Within LDA, In3GaN4 in Pm, monoclinic is found to have a lattice constant a of 5.543 Å, a lattice constant b of 3.409 Å and a lattice constant c of 5.939 Å. a SnSi3(11-20) slab in P3m1, trigonal (6.0 Å film, hydrogen-capped) was studied in r²SCAN, where its ionization potential equals 5.26 eV.